Calculated properties

Formula & Space group & Case & Theory & Remark & Result \\
\hline
IrO(EtCp) adsorbed on Ir(100) & - & - & rev-vdW-DF2 & this method missed its lab check; an adsorbate's ring lies on the surface, and has nearly left its metal & formation energy w.r.t. Ir(s) + CH4(g) + H2O(g) + H2(g) 5.47 eV \\
low quartz (O2Si) & - & tin–hydrogen defect pair (Sn_{Si}–H_{i}), μ_tot(q = +1) = 0 μB, μ_tot(q = 0) = 1 μB & r²SCAN & such barriers missed their lab check, and real ones can be far lower & hole capture barrier E_b (classical, CCD, initial charge state q = 0) 0.53 eV; Marcus activation energy for hole capture by the defect in charge state 0 0.28 eV \\
atomic P on the Al/Ru-terminated RuAl(110) surface & - & 1.3 P atoms/nm², most stable site & r²SCAN+rVV10 on rescaled rev-vdW-DF2 geometries & the same calculation in rev-vdW-DF2 missed its lab check on pure metals; the slab may have a lower magnetic state & adsorption energy for PH3(g) + * → P* + 3/2 H2(g) (negative if exothermic) -2.17 eV \\
Al2Pt & Fm-3m & platinum-site osmium (Os_{Pt}), chemical-potential range limited by precipitation of the pure elements or by vacancies forming spontaneously, without other compounds as competing phases & optB86b-vdW on r²SCAN geometries & not checked against measurements & Os impurity formation energy in the Pt-rich limit, referenced to bulk Os 2.11 eV; Os impurity formation energy in the Al-rich limit, referenced to bulk Os -0.55 eV \\
In2O3:Mo (Ia-3, [Mo] = 9.5×10²⁰ cm⁻³, 3.12% of In sites) & - & charge-neutral periodic doping, site bonded to 6 oxygen atoms, cell fixed to the undoped r2SCAN lattice, dopant site symmetry -3, no spin-orbit interaction & LAK on r²SCAN geometries & not checked against measurements; another form is close in energy, and other methods may prefer it; dopant states pin the Fermi level, so the carrier count is an estimate & ratio of doped to pristine conduction band velocity where E_F would lie with one electron per dopant, corrected for the array's zone folding 0.98; Bloch spectral weight of the unfolded CB where E_F would lie if each dopant donated one electron 96 %; Mo contribution to the conduction band at the energy reached by filling it with one electron per dopant 1.6 %; contribution of the replaced host atom to the conduction band before doping, at the Fermi level for one electron per dopant 1.8 % \\
gaseous Si(GeH3)(OMe)3 & - & name: (germyl)trimethoxysilane & binary-encounter-Bethe (BEB) theory on G0W0 levels//ωB97X-D3(BJ) & this method missed its lab check & σ_max (total electron-impact ionization) 21.6 Å² \\
a-GaZnO (Ga:Zn = 2:1) & - & metal with a share of the trapped electrons at an O vacancy holding one H (charge -1; with two electrons trapped on metals) & r²SCAN ΔSCF & not checked against measurements; a learned potential made the glass; without the cell's charged background, about 0.2 eV higher per unit of positive charge; some sites may ionize in a larger cell; some sites include a lasting rearrangement of the glass & ΔE_B(Zn 2p) relative to the Zn average in the defect-free film (mean of 11 sites where the atom is Zn) -0.10 eV; min. ΔBE(Zn 2p) (11 Zn sites, vs. mean Zn BE of the defect-free film) -0.66 eV; highest Zn 2p core-level shift among 11 Zn sites, relative to the mean Zn 2p binding energy of the defect-free film 0.32 eV \\
diamond-cubic Ge & Fd-3m & Bi on Ge's site next to Bi on Ge's site, at the measured lattice, charge 0, atom: Ge with 3 Ge at 2.42 to 2.48 Å and 1 Bi at 2.66 Å, 2.7 Å from the defect & r²SCAN ΔSCF & such values missed their lab check; one k-point can split like atoms by about 0.3 eV & Ge 2p binding energy shift with respect to the pristine bulk -0.21 eV; initial-state contribution to the Ge 2p core-level shift relative to the perfect crystal -0.06 eV; final-state contribution to the Ge 2p core-level shift relative to the perfect crystal -0.15 eV \\
baddeleyite (O2Zr) & - & germanium–niobium defect pair (Ge_{Zr}–Nb_{Zr}), charge -2, spin 1/2, about C1 symmetry, nucleus: Zr with 7 O at 2.05 to 2.28 Å, 3.42 Å from the atom with the most spin & DD-PBE0 on HSE06 geometries & - & N↑ − N↓ in the atom's Voronoi cell 0.008 electrons \\
MgO/ZnO superlattice (rock salt, (110) orientation) & - & alternating 3 and 1 cation planes, zero stress & GGA-PBEsol & not checked against measurements & energy ΔE relative to a phase-separated mixture of 0.75 MgO (B1) and 0.25 ZnO (B4) 46.7 meV per formula unit \\
HfO4Si & I4_1/amd & boron–silicon defect pair (B_{Si}–Si_{Hf}), most favourable atomic arrangement for each defect charge & DD-r²SCAN & not checked against measurements & (-/2-) level relative to the valence band maximum 6.72 eV; pressure coefficient of the (-1/-2) charge transition level with respect to the valence band edge 73 meV/GPa; pressure coefficient of the energy separation from the (-1/-2) level up to the CBM -48 meV/GPa \\
interstitial O near the a-HfO2/a-InGa3Zn2O8 interface & - & d = 0.3 Å into a-InGa3Zn2O8 (interface 1), coordination 1 O + 2 Zn for charge +1 and 2 Hf + 2 Zn for charge -2 & HSE & one site in one model; a metastable level; the glass itself may hold the carrier; includes a wider rearrangement of the stack; this method missed its lab check & thermodynamic charge-state transition energy (0/-1) measured from the valence band top of amorphous InGa3Zn2O8 2.34 eV; E_CBM(a-InGa3Zn2O8) − ε(0/-1) 0.52 eV; thermodynamic charge-state transition energy (0/-1) measured from the valence band top of amorphous HfO2 1.79 eV; E_CBM(a-HfO2) − ε(0/-1) 3.77 eV \\
C & Fd-3m & Zn on C's site, charge 0, spin 1, about C2v symmetry, nucleus: C with 4 C at 1.54 to 1.55 Å, 2.53 Å from the atom with the most spin, mean of 2 alike & r²SCAN on HSE06 geometries & in a test radical the isotropic part was over 25% off the all-electron value & isotropic ¹³C hyperfine coupling constant 3.67 MHz; b(¹³C) (where A∥ = a + 2b) -0.53 MHz \\
O vacancy near the interface of SiO2 on polar GaN surfaces & - & 1.1 Å into the amorphous SiO2 from interface 2, the N face, (000-1), of GaN against SiO2, total charge 0, reaction: Si-Si + HF → Si-F + H-Si & r²SCAN & one path at one site in one model; not checked against measurements & E_FS − E_IS -0.01 eV \\
(2×1)-reconstructed Si(100) surface with one Si–OH and one Si–H per dimer, all Si–OH on the same side of the row & - & F atom (bonded to Si of the surface; one of 2 alike) of reacted SF4 (split into F2S (with no bond to the surface) and 2 × F (on Si)), coverage = 0.85/nm2 & HSE06 ΔSCF on r²SCAN+rVV10 geometries & not checked against measurements; the surface is metastable, as it has a lower form; other products may be lower & F 1s core-level shift vs. the mean of the 4 F atoms bonded to S in gas-phase SF4 -3.66 eV \\
N on O's site near the interface of SiO2 on the polar faces of Al0.25Ga0.75N & - & 1.3 Å into the amorphous SiO2 from interface 1, the metal face, (0001), of Al0.25Ga0.75N against SiO2, at a site bonded to 1 Ga + 2 Si, Fermi level at the VBM of Al0.25Ga0.75N, against N2 molecules and O2 molecules & r²SCAN & one site in one model; not checked against measurements & formation energy, charge state +1 4.70 eV; formation energy, charge state 0 4.19 eV; formation energy, charge state -1 5.36 eV \\
a-GaZnO (Ga:Zn = 5:1) & - & O atom (bonded to 3 Ga; to 4 Ga without the defect; 3.06 Å from the defect) at interstitial H (charge -1; as a hydroxyl; nearest metals Ga at 2.3 Å, Ga at 2.5 Å, Ga at 2.6 Å, Zn at 2.7 Å and Ga at 2.9 Å) & LAK on r²SCAN geometries & such values missed their lab check; a learned potential made the glass; metals trap two of the electrons & ¹⁷O quadrupole coupling constant (C_Q) -5.00 MHz \\
interstitial O near the a-HfO2/a-InGaZnO4 interface & - & located 0.8 Å from interface 2 within a-HfO2, at q = 0 bonded to 1 Hf + 1 In + 1 O, at q = -2 bonded to 3 Hf + 1 In & TASK & one site in one model; a metastable level in HSE06; not converged with the cell's size; the same calculation in HSE06 missed its lab check & thermodynamic charge-state transition energy (-1/-2) measured from the valence band top of amorphous InGaZnO4 1.22 eV \\
O4SiZr & I4_1/amd & gallium interstitial (Ga_{i}), in the lowest-energy configuration along its migration path & GGA-PBEsol & not checked against measurements & relaxation volume of the defect with charge +3, electron chemical potential at the VBM 11.0 Å^3; relaxation volume ΔV_rel of the +3 charge state, Fermi energy at the conduction band edge 23.4 Å^3 \\
C at the coincidence interface of Cu(111) with two sheets of 2H-MoS2 & - & 1.04 nm² of interface per solute atom, surface cell ratio 19:12, relative rotation 6.6°, residual MoS2 strain -0.2% / -0.2% & rev-vdW-DF2 & the same calculation in r2SCAN missed its lab check; an idealized interface, with no sites tried inside the MoS2; includes a transfer of charge that parted faces wouldn't have & Rice-Wang change in work of separation per solute atom, solute on the MoS2 fracture surface (negative if embrittling) 3.13 eV \\
reaction Ru(acac)2(CO)2* → Ru(acac)2(CO)* + CO* on Ru(0001) precovered with 4.4 C2H5 per nm² & - & 1.59 nm² cell, acac: acetylacetonate & rev-vdW-DF2 & this method missed its lab check on clean surfaces' barriers; the layer rearranges into a higher form than its reference, and a lower one may exist; the search may have missed a lower arrangement of the layer; any barrier to entering the layer is left out & transition-state energy referenced to the vapor-phase reactant -1.03 eV \\
ordered GeSe0.75S0.25 & P-1 & sulfur-site antimony (Sb_{S}), chemically ordered alloy & r²SCAN+rVV10 with HSE06 band edges & this method missed its lab check & (0/-) level relative to the valence band maximum 0.20 eV; (0/-) level's depth below the conduction band minimum 1.26 eV \\
amorphous In-Ga-Zn oxide (In:Ga:Zn = 3:2:1) & - & In atom (with a share of the trapped electrons; neighbours O at 2.10, 2.28 and 2.33 Å; H at 1.86 Å; nearest metal Ga at 2.60 Å; 1.84 Å from the defect) at an O vacancy with one H 2.3 Å away (charge -1; as H on metal; the missing O was bonded to 2 In and 2 Ga; the metals nearest to the vacant site are In at 1.8 Å, Ga at 2.2 Å, In at 2.4 Å, Ga at 2.4 Å and In at 2.8 Å) & r²SCAN & not checked against measurements; a learned potential made the glass; metals trap two of the electrons, and in HSE06 such forms are almost never as stable as charge +1; without the cell's charged background, about 0.2 eV higher per unit of positive charge; with the core hole its sign may differ & In 1s XPS binding energy shift (initial-state approximation) referenced to the mean of all In sites in the defect-free film 0.29 eV; initial-state ΔBE(In 1s) vs. the same atom without the defect 0.42 eV \\
vapor-phase conversion of SnH3Cl and SiH4 into SnH4 and SiH3Cl by exchange of ligands & - & - & ωB97M-V//ωB97X-D3(BJ) & - & Eckart tunneling coefficient of the highest-lying transition state at 100 °C 1.1; Eckart tunneling coefficient of the highest-lying transition state at 200 °C 1; Eckart tunneling coefficient of the highest-lying transition state at 300 °C 1; Eckart tunneling coefficient of the highest-lying transition state at 400 °C 1 \\